Calculated properties

Q: What does PBE+D3(BJ) give for Mo$_2$NbReS$_8$ (P$\bar{6}$m2, #187)?
A: The formation enthalpy is -0.88 eV atom⁻¹.